| Compound | Case | Functional | Remark | Result |
|---|---|---|---|---|
| a-In–Ga–Zn–O with cation ratio In:Ga:Zn = 2:1:3 | O atom (bonded to 3 In and 1 Zn; 2.49 Å from the defect) at interstitial H (charge +1; as a hydroxyl; nearest metals Zn at 2.4 Å, In at 2.5 Å, Zn at 2.7 Å, In at 2.7 Å and Ga at 3.0 Å) | LAK on r2SCAN geometries | such values missed their lab check; a learned potential made the glass; includes a lasting rearrangement of the glass | C_Q(¹⁷O) 2.63 MHz |
| amorphous Ga-Zn oxide (Ga:Zn = 1:1) | O atom (bonded to 2 Ga and 1 Zn at 1.81 to 1.93 Å), defect-free, quenched sample 3 | r2SCAN with semicore states | such values missed their lab check; a learned potential made the glass | C_Q(¹⁷O) 5.27 MHz |
| a-In–Ga–Zn–O with cation ratio In:Ga:Zn = 5:1:6 | O atom (bonded to 5 In; to 3 In without the defect; 2.55 Å from the defect) at an O vacancy with one H 2.4 Å away (charge -1; as H on metal; the missing O was bonded to 1 In and 2 Zn; the metals nearest to the vacant site are Zn at 1.5 Å, Zn at 1.6 Å, In at 2.4 Å, Zn at 2.8 Å and Zn at 2.9 Å) | LAK on r2SCAN geometries | such values missed their lab check; a learned potential made the glass; it may ionize in a larger cell; metals trap two of the electrons, and in HSE06 such forms are almost never as stable as charge +1 | C_Q(¹⁷O) 1.45 MHz |
| a-In–Ga–Zn–O with cation ratio In:Ga:Zn = 3:2:1 | O atom (bonded to 3 Ga; 3.07 Å from the defect) at an O vacancy (charge 0; the missing O was bonded to 2 In and 1 Ga; nearest metals In at 1.7 Å, In at 1.9 Å, Ga at 2.6 Å, Ga at 3.1 Å and Ga at 3.4 Å) | LAK on r2SCAN geometries | such values missed their lab check; a learned potential made the glass | C_Q(¹⁷O) 4.76 MHz |
| amorphous In-Ga-Zn oxide (In:Ga:Zn = 1:3:6) | O atom (bonded to 1 Ga and 3 Zn; 3.27 Å from the defect) at interstitial H (charge -1; as H on metal; nearest metals Zn at 1.6 Å, Zn at 1.7 Å, Zn at 2.9 Å, Zn at 3.1 Å and Zn at 3.2 Å) | HSE06 on r2SCAN geometries | such values missed their lab check; a learned potential made the glass; usually not the lowest form at this charge; includes a lasting rearrangement of the glass | C_Q(¹⁷O) -1.89 MHz |
| a-In-Ga-O (cation ratio In:Ga = 1:5) | O atom (bonded to 1 In and 2 Ga; 3.24 Å from the defect) at an O vacancy holding two H (charge 0; as two H on metals; the missing O was bonded to 3 Ga; nearest metals Ga at 1.9 Å, Ga at 1.9 Å, Ga at 2.1 Å, Ga at 3.1 Å and Ga at 3.6 Å) | r²SCAN | such values missed their lab check; a learned potential made the glass | C_Q(¹⁷O) 5.46 MHz; EFG asymmetry parameter η 0.35 |
| a-In–Ga–Zn–O with cation ratio In:Ga:Zn = 2:1:2 | O atom (bonded to 1 In and 2 Zn; 3.96 Å from the defect) at interstitial H (charge -1; as a hydroxyl; nearest metals Zn at 2.4 Å, In at 2.5 Å, Zn at 2.7 Å, In at 2.9 Å and In at 3.0 Å) | LAK on r2SCAN geometries | such values missed their lab check; a learned potential made the glass; it may ionize in a larger cell; metals trap two of the electrons, and in HSE06 such forms are almost never as stable as charge +1 | C_Q(¹⁷O) 4.90 MHz |
| a-Ga-Zn-O (cation ratio Ga:Zn = 1:2) | O atom (bonded to 1 Ga and 2 Zn; 3.51 Å from the defect) at an O vacancy holding two H (charge +2; as one H on metal and a hydroxyl; the missing O was bonded to 1 Ga and 3 Zn; nearest metals Zn at 1.7 Å, Zn at 2.0 Å, Zn at 2.9 Å, Ga at 3.0 Å and Zn at 3.1 Å) | LAK on r2SCAN geometries | such values missed their lab check; a learned potential made the glass; includes a lasting rearrangement of the glass | C_Q(¹⁷O) 5.08 MHz |
| a-Ga-Zn-O (cation ratio Ga:Zn = 5:1) | O atom (bonded to 3 Ga and 1 Zn; to 2 Ga and 1 Zn without the defect; 2.48 Å from the defect) at an O vacancy (charge 0; the missing O was bonded to 2 Ga and 1 Zn; nearest metals Ga at 1.3 Å, Zn at 1.8 Å, Ga at 2.4 Å, Ga at 2.9 Å and Zn at 3.5 Å) | r²SCAN | such values missed their lab check; a learned potential made the glass | C_Q(¹⁷O) 3.37 MHz; EFG asymmetry parameter η 0.87 |
| amorphous Ga2O3 | O atom (bonded to 3 Ga; 3.24 Å from the defect) at interstitial H (charge -1; as H on metal; nearest metals Ga at 1.6 Å, Ga at 2.5 Å, Ga at 3.0 Å, Ga at 3.2 Å and Ga at 3.3 Å) | LAK on r2SCAN geometries | such values missed their lab check; a learned potential made the glass; usually not the lowest form at this charge; includes a lasting rearrangement of the glass | C_Q(¹⁷O) 4.96 MHz |
| a-In–Ga–Zn–O with cation ratio In:Ga:Zn = 3:1:1 | O atom (bonded to 3 In and 1 Ga; 3.56 Å from the defect) at interstitial H (charge +1; as a hydroxyl; nearest metals Ga at 2.4 Å, In at 2.6 Å, Ga at 2.6 Å, In at 2.9 Å and In at 2.9 Å) | LAK on r2SCAN geometries | such values missed their lab check; a learned potential made the glass | C_Q(¹⁷O) 3.61 MHz |
| amorphous In-Zn oxide (In:Zn = 1:2) | O atom (bonded to 1 In and 2 Zn; to 2 In and 2 Zn without the defect; 1.89 Å from the defect) at interstitial H (charge +1; as a hydroxyl; nearest metals Zn at 2.4 Å, Zn at 2.5 Å, Zn at 2.6 Å, In at 2.7 Å and Zn at 3.0 Å) | r²SCAN | such values missed their lab check; a learned potential made the glass | C_Q(¹⁷O) 4.65 MHz; EFG asymmetry parameter η 0.67 |
| a-In2O3 | O atom (bonded to 4 In at 2.10 to 2.27 Å), defect-free, melt-quenched sample 5 | LAK on r2SCAN geometries | such values missed their lab check; a learned potential made the glass | C_Q(¹⁷O) 2.60 MHz |
| a-In-Ga-O (cation ratio In:Ga = 1:1) | O atom (bonded to 2 In and 1 Ga; 3.29 Å from the defect) at an O vacancy (charge 0; the missing O was bonded to 3 In and 1 Ga; nearest metals Ga at 1.6 Å, In at 2.1 Å, In at 2.6 Å, In at 2.6 Å and Ga at 3.6 Å) | LAK on r2SCAN geometries | such values missed their lab check; a learned potential made the glass | C_Q(¹⁷O) 1.59 MHz |
| amorphous In-Ga oxide (In:Ga = 2:1) | O atom (bonded to 4 In; 3.64 Å from the defect) at interstitial H (charge -1; as a hydroxyl; nearest metals In at 2.6 Å, In at 2.6 Å, Ga at 2.8 Å, Ga at 2.9 Å and In at 2.9 Å) | HSE06 on r2SCAN geometries | such values missed their lab check; a learned potential made the glass; it may ionize in a larger cell; metals trap two of the electrons, and in HSE06 such forms are almost never as stable as charge +1; includes a lasting rearrangement of the glass | C_Q(¹⁷O) -1.69 MHz |
| a-In-Zn-O (cation ratio In:Zn = 1:3) | O atom (bonded to 2 In and 2 Zn; 2.89 Å from the defect) at an O vacancy holding two H (charge 0; as two H on metals; the missing O was bonded to 3 In and 1 Zn; nearest metals In at 1.7 Å, Zn at 2.3 Å, In at 2.4 Å, In at 2.7 Å and In at 3.6 Å) | LAK on r2SCAN geometries | such values missed their lab check; a learned potential made the glass | C_Q(¹⁷O) 2.57 MHz |
| amorphous InGaZnO4 generated with a cooling rate of 270 K/ps | O atom (bonded to 3 In and 1 Zn; 2.96 Å from the defect) at an O vacancy with one H 4.6 Å away (charge +1; as H on metal; the missing O was bonded to 1 In and 3 Zn; the metals nearest to the vacant site are Zn at 1.9 Å, Zn at 2.3 Å, In at 2.6 Å, Zn at 2.9 Å and Ga at 3.2 Å) | HSE06 on r2SCAN geometries | such values missed their lab check; a learned potential made the glass; includes a lasting rearrangement of the glass | C_Q(¹⁷O) -2.23 MHz |
| a-Ga-Zn-O (cation ratio Ga:Zn = 2:1) | O atom (bonded to 2 Ga and 1 Zn; 3.35 Å from the defect) at an O vacancy (charge 0; the missing O was bonded to 2 Ga and 1 Zn; nearest metals Zn at 1.6 Å, Ga at 1.7 Å, Ga at 2.4 Å, Ga at 3.1 Å and Ga at 3.2 Å) | HSE06 on r2SCAN geometries | such values missed their lab check; a learned potential made the glass; the sign means little, as η is near 1 | C_Q(¹⁷O) 5.28 MHz |
| a-In–Ga–Zn–O with cation ratio In:Ga:Zn = 4:1:1 | O atom (bonded to 2 In and 1 Zn; to 3 In and 1 Zn without the defect; 1.77 Å from the defect) at interstitial H (charge +1; as a hydroxyl; nearest metals Ga at 2.7 Å, In at 2.7 Å, In at 2.8 Å, In at 2.9 Å and In at 3.0 Å) | LAK on r2SCAN geometries | such values missed their lab check; a learned potential made the glass; includes a lasting rearrangement of the glass | C_Q(¹⁷O) 2.93 MHz |
| a-In–Ga–Zn–O with cation ratio In:Ga:Zn = 2:3:1 | O atom (bonded to 3 In and 1 Zn; 2.97 Å from the defect) at an O vacancy holding one H (charge -1; as H on metal; the missing O was bonded to 3 In; nearest metals In at 1.8 Å, In at 2.3 Å, In at 2.5 Å, Zn at 2.9 Å and Ga at 3.0 Å) | HSE06 on r2SCAN geometries | such values missed their lab check; a learned potential made the glass; metals trap two of the electrons, and in HSE06 such forms are almost never as stable as charge +1 | C_Q(¹⁷O) -3.24 MHz |
| amorphous In-Zn oxide (In:Zn = 1:1) | O atom (bonded to 4 In; 3.51 Å from the defect) at interstitial H (charge +1; as a hydroxyl; nearest metals In at 2.6 Å, In at 2.7 Å, In at 2.8 Å, Zn at 3.0 Å and In at 3.1 Å) | LAK on r2SCAN geometries | such values missed their lab check; a learned potential made the glass | C_Q(¹⁷O) -1.32 MHz |
| a-In-Zn-O (cation ratio In:Zn = 1:5) | O atom (bonded to 3 Zn; to 1 In and 3 Zn without the defect; 2.67 Å from the defect) at interstitial H (charge +1; as a hydroxyl; nearest metals Zn at 2.4 Å, Zn at 2.4 Å, Zn at 2.5 Å, Zn at 2.6 Å and Zn at 2.7 Å) | r²SCAN | such values missed their lab check; a learned potential made the glass; includes a lasting rearrangement of the glass | C_Q(¹⁷O) 4.41 MHz; EFG asymmetry parameter η 0.66 |
| a-In–Ga–Zn–O with cation ratio In:Ga:Zn = 1:3:2 | O atom (bonded to 1 In, 2 Ga and 1 Zn; to 2 Ga and 1 Zn without the defect; 2.50 Å from the defect) at an O vacancy holding two H (charge 0; as two H on metals; the missing O was bonded to 2 Ga and 2 Zn; nearest metals Zn at 1.9 Å, Ga at 2.0 Å, Ga at 2.1 Å, Zn at 2.4 Å and Zn at 3.4 Å) | r²SCAN | such values missed their lab check; a learned potential made the glass | C_Q(¹⁷O) -3.06 MHz; EFG asymmetry parameter η 0.72 |
| a-In–Ga–Zn–O with cation ratio In:Ga:Zn = 1:4:1 | O atom (bonded to 1 In and 2 Ga; 3.20 Å from the defect) at interstitial H (charge -1; as a hydroxyl; nearest metals Ga at 2.4 Å, Ga at 2.7 Å, In at 2.8 Å, In at 3.0 Å and Ga at 3.1 Å) | LAK on r2SCAN geometries | such values missed their lab check; a learned potential made the glass; metals trap two of the electrons, and in HSE06 such forms are almost never as stable as charge +1 | C_Q(¹⁷O) 4.52 MHz |
| a-In-Zn-O (cation ratio In:Zn = 5:1) | O atom (bonded to 4 In; 3.30 Å from the defect) at an O vacancy with one H 2.1 Å away (charge -1; as H on metal; the missing O was bonded to 3 In; the metals nearest to the vacant site are In at 1.7 Å, In at 1.8 Å, In at 2.2 Å, In at 3.6 Å and In at 3.9 Å) | LAK on r2SCAN geometries | such values missed their lab check; a learned potential made the glass; the structure isn't a minimum in HSE06; metals trap two of the electrons, and in HSE06 such forms are almost never as stable as charge +1 | C_Q(¹⁷O) 2.76 MHz |
| a-In–Ga–Zn–O with cation ratio In:Ga:Zn = 10:1:1 | O atom (neighbours In at 2.11 Å (which has 5 O), In at 2.15 Å (6 O), In at 2.23 Å (4 O), In at 2.38 Å (6 O); 1.89 Å from the defect) at an O vacancy (charge 0; the missing O was bonded to 3 In; nearest metals In at 2.1 Å, In at 2.2 Å, In at 2.8 Å, In at 3.6 Å and In at 3.6 Å) | r²SCAN | such values missed their lab check; a learned potential made the glass; it may ionize in a larger cell; includes a lasting rearrangement of the glass | C_Q(¹⁷O) 2.39 MHz; EFG asymmetry parameter η 0.84 |
| a-In-Zn-O (cation ratio In:Zn = 2:1) | O atom (bonded to 4 In; 3.16 Å from the defect) at an O vacancy holding one H (charge +1; as H on metal; the missing O was bonded to 4 In; nearest metals In at 1.9 Å, In at 2.4 Å, In at 2.4 Å, In at 2.8 Å and Zn at 3.5 Å) | LAK on r2SCAN geometries | such values missed their lab check; a learned potential made the glass | C_Q(¹⁷O) -2.28 MHz |
| a-In-Ga-O (cation ratio In:Ga = 1:2) | O atom (bonded to 1 In and 2 Ga; to 2 In and 1 Ga without the defect; 1.89 Å from the defect) at an O vacancy (charge 0; the missing O was bonded to 3 Ga; nearest metals Ga at 1.5 Å, Ga at 1.6 Å, Ga at 2.6 Å, In at 3.1 Å and Ga at 3.4 Å) | r²SCAN | such values missed their lab check; a learned potential made the glass | C_Q(¹⁷O) 5.44 MHz; EFG asymmetry parameter η 0.62 |
| a-In-Ga-O (cation ratio In:Ga = 3:1) | O atom (bonded to 4 In at 2.14 to 2.33 Å), defect-free, melt-quenched sample 8 | r2SCAN with semicore states | such values missed their lab check; a learned potential made the glass | C_Q(¹⁷O) 1.20 MHz |
| a-In–Ga–Zn–O with cation ratio In:Ga:Zn = 5:1:3 | O atom (bonded to 3 In; 3.23 Å from the defect) at an O vacancy with one H 2.4 Å away (charge -1; as H on metal; the missing O was bonded to 2 In, 1 Ga and 1 Zn; the metals nearest to the vacant site are In at 1.5 Å, In at 1.8 Å, Zn at 2.6 Å, Ga at 2.9 Å and Zn at 3.7 Å) | LAK on r2SCAN geometries | such values missed their lab check; a learned potential made the glass; it may ionize in a larger cell; metals trap two of the electrons, and in HSE06 such forms are almost never as stable as charge +1 | C_Q(¹⁷O) 4.55 MHz |
| a-In–Ga–Zn–O with cation ratio In:Ga:Zn = 1:2:1 | O atom (neighbours Ga at 1.83 Å (which has 5 O), Ga at 1.89 Å (5 O), Zn at 1.98 Å (4 O); 2.36 Å from the defect) at an O vacancy with one H 2.3 Å away (charge -1; as H on metal; the missing O was bonded to 1 In, 2 Ga and 1 Zn; the metals nearest to the vacant site are Ga at 1.6 Å, In at 1.7 Å, Ga at 2.5 Å, Zn at 2.6 Å and In at 3.7 Å) | r²SCAN | such values missed their lab check; a learned potential made the glass; metals trap two of the electrons, and in HSE06 such forms are almost never as stable as charge +1 | C_Q(¹⁷O) 4.54 MHz; EFG asymmetry parameter η 0.37 |
| a-Ga-Zn-O (cation ratio Ga:Zn = 1:5) | O atom (bonded to 1 Ga and 2 Zn; 2.75 Å from the defect) at an O vacancy holding two H (charge 0; as two H on metals; the missing O was bonded to 1 Ga and 3 Zn; nearest metals Ga at 1.6 Å, Zn at 2.1 Å, Zn at 2.2 Å, Zn at 3.0 Å and Zn at 3.5 Å) | HSE06 on r2SCAN geometries | such values missed their lab check; a learned potential made the glass; includes a lasting rearrangement of the glass; the sign means little, as η is near 1 | C_Q(¹⁷O) 4.86 MHz |